First-principles data

r2SCAN+rVV10 gives wurtzite-structure Al0.75Sc0.25N with 16.7% of its cation sites occupied by Gd (fully relaxed, single Al28Sc12Gd8N48 SQS) an effective coordination number of Al of 3.9, a mean interatomic distance from Al to its bonded neighbors of 1.918 Å, an effective coordination number of Gd of 4.1, a mean interatomic distance from Gd to its bonded neighbors of 2.245 Å, an effective coordination number of Sc of 4.0 and a mean interatomic distance from Sc to its bonded neighbors of 2.098 Å.
r2SCAN+rVV10 predicts that planar-constrained hexagonal h-Al0.83Sc0.17N with 16.7% of the cations replaced by Y (fully relaxed, single Al32Sc8Y8N48 SQS) has an effective coordination number of Al of 4.2, a mean interatomic distance from Al to its bonded neighbors of 1.973 Å, an effective coordination number of Y of 4.8, a mean interatomic distance from Y to its bonded neighbors of 2.234 Å, an effective coordination number of Sc of 4.7 and a mean interatomic distance from Sc to its bonded neighbors of 2.114 Å.
r2SCAN+rVV10 gives cubic zinc-blende AlN with 4.17% of the cations substituted by La (fully relaxed, single Al46La2N48 SQS) an effective coordination number of Al of 4.0, a mean interatomic distance from Al to its bonded neighbors of 1.898 Å, an effective coordination number of La of 4.0, a mean interatomic distance from La to its bonded neighbors of 2.286 Å, an effective coordination number of N of 3.9 and a mean interatomic distance from N to its bonded neighbors of 1.900 Å.
r2SCAN+rVV10 predicts that wurtzite-type AlN with calcium substituted on 16.7% and titanium on 16.7% of the cation sites ((0001) film, -2% biaxial strain, one Al32Ca8Ti8N48 SQS) has an effective coordination number of Al of 3.9, a mean interatomic distance from Al to its bonded neighbors of 1.888 Å, an effective coordination number of Ca of 4.0, a mean interatomic distance from Ca to its bonded neighbors of 2.252 Å, an effective coordination number of Ti of 3.9 and a mean interatomic distance from Ti to its bonded neighbors of 1.912 Å.
r2SCAN+rVV10 predicts that wurtzite-type AlN with zinc substituted on 8.33% and zirconium on 8.33% of the cation sites ((0001) film, +1% biaxial strain, one Al40Zn4Zr4N48 SQS) has an effective coordination number of Al of 4.0, a mean interatomic distance from Al to its bonded neighbors of 1.903 Å, an effective coordination number of Zn of 3.9, a mean interatomic distance from Zn to its bonded neighbors of 2.048 Å, an effective coordination number of Zr of 4.0 and a mean interatomic distance from Zr to its bonded neighbors of 2.065 Å.
r2SCAN+rVV10 predicts that polar orthorhombic (Pca21) ZrO2 with Al on 6.25% of the cation sites and compensating vacancies on 1.56% of the O sites ((001) film at +2% biaxial strain, one quasi-random Zr30Al2O63 cell) (remark: the polar phase is strongly distorted) has an effective coordination number of Al of 4.8, a mean interatomic distance from Al to its bonded neighbors of 1.891 Å, an effective coordination number of Zr of 6.3, a mean interatomic distance from Zr to its bonded neighbors of 2.143 Å, an effective coordination number of O of 3.1 and a mean interatomic distance from O to its bonded neighbors of 2.123 Å.
r2SCAN+rVV10 predicts that Al–Si co-doped polar o-phase HfO2 (Pca2_1) with Al on 6.25% and Si on 3.12% of cation sites, compensated by vacancies on 1.56% of O sites (fully relaxed, single Hf29Al2SiO63 SQS) has an effective coordination number of Al of 5.0, a mean interatomic distance from Al to its bonded neighbors of 1.895 Å, an effective coordination number of Hf of 6.4, a mean interatomic distance from Hf to its bonded neighbors of 2.118 Å, an effective coordination number of Si of 5.8 and a mean interatomic distance from Si to its bonded neighbors of 1.807 Å.
r2SCAN+rVV10 predicts that layered hexagonal AlN, held flat (film constrained in plane to the (0001) net of the wurtzite phase, equibiaxial strain -3%) has an effective coordination number of Al of 3.1, a mean interatomic distance from Al to its bonded neighbors of 1.744 Å, an effective coordination number of N of 3.1 and a mean interatomic distance from N to its bonded neighbors of 1.744 Å.
r2SCAN+rVV10 gives the rock-salt phase of Al0.67Sc0.33N containing 2.08 at.% Ti (cation basis) and 2.08 at.% C (anion basis) (fully relaxed, single Al31Sc16TiCN47 SQS) an effective coordination number of Al of 5.8, a mean interatomic distance from Al to its bonded neighbors of 2.071 Å, an effective coordination number of Sc of 5.9, a mean interatomic distance from Sc to its bonded neighbors of 2.164 Å, an effective coordination number of Ti of 5.7 and a mean interatomic distance from Ti to its bonded neighbors of 2.082 Å.
r2SCAN+rVV10 predicts that cubic zinc-blende Al0.83Sc0.17N with 2.08% of the cations substituted by In (fully relaxed, single Al39Sc8InN48 SQS) has an effective coordination number of Al of 4.0, a mean interatomic distance from Al to its bonded neighbors of 1.902 Å, an effective coordination number of Sc of 4.0, a mean interatomic distance from Sc to its bonded neighbors of 2.061 Å, an effective coordination number of In of 4.0 and a mean interatomic distance from In to its bonded neighbors of 2.117 Å.
r2SCAN+rVV10 predicts that wurtzite Al0.67Sc0.33N with Zn on 4.17% of the cation sites and Ti on 4.17% of the cation sites (stress-free, one quasi-random Al28Sc16Ti2Zn2N48 cell) has an effective coordination number of Al of 4.0, a mean interatomic distance from Al to its bonded neighbors of 1.906 Å, an effective coordination number of Sc of 4.0, a mean interatomic distance from Sc to its bonded neighbors of 2.075 Å, an effective coordination number of Ti of 3.9 and a mean interatomic distance from Ti to its bonded neighbors of 1.935 Å.
r2SCAN+rVV10 gives ZB Al0.75Sc0.25N with O at 12.5% of the anion sites and charge-balancing vacancies at 4.17% of the cation sites (fully relaxed, single Al34Sc12N42O6 SQS) an effective coordination number of Al of 4.0, a mean interatomic distance from Al to its bonded neighbors of 1.892 Å, an effective coordination number of Sc of 4.0, a mean interatomic distance from Sc to its bonded neighbors of 2.057 Å, an effective coordination number of N of 3.8 and a mean interatomic distance from N to its bonded neighbors of 1.929 Å.
r2SCAN+rVV10 gives wurtzite-structure Al0.75Sc0.25N with 16.7% of its cation sites occupied by La ((0001) film, -3% biaxial strain, one Al28Sc12La8N48 SQS) an effective coordination number of Al of 3.9, a mean interatomic distance from Al to its bonded neighbors of 1.904 Å, an effective coordination number of La of 4.0, a mean interatomic distance from La to its bonded neighbors of 2.329 Å, an effective coordination number of Sc of 4.0 and a mean interatomic distance from Sc to its bonded neighbors of 2.088 Å.
r2SCAN+rVV10 gives cubic zinc-blende AlN with 50% of the cations substituted by Sc (fully relaxed, single Al24Sc24N48 SQS) an effective coordination number of Al of 4.0, a mean interatomic distance from Al to its bonded neighbors of 1.920 Å, an effective coordination number of Sc of 4.0, a mean interatomic distance from Sc to its bonded neighbors of 2.081 Å, an effective coordination number of N of 3.8 and a mean interatomic distance from N to its bonded neighbors of 1.983 Å.
r2SCAN+rVV10 gives Cr-doped rocksalt AlN with 4.17% of the cation sites substituted (fully relaxed, single Al46Cr2N48 SQS) an effective coordination number of Al of 6.0, a mean interatomic distance from Al to its bonded neighbors of 2.019 Å, an effective coordination number of Cr of 6.0, a mean interatomic distance from Cr to its bonded neighbors of 2.052 Å, an effective coordination number of N of 6.0 and a mean interatomic distance from N to its bonded neighbors of 2.020 Å.
r2SCAN+rVV10 predicts that TiO2 in the rutile structure with Al on 2 of the Ti sites and 1 O site left vacant in 8 formula units (Cm (No. 8), one SQS, σij = 0) (remark: not checked against measurements) has an effective coordination number of Al of 5.5, a maximum atomic displacement of Al relative to its ideal position of 0.35 Å and a maximum atomic displacement of O relative to its ideal position of 0.16 Å.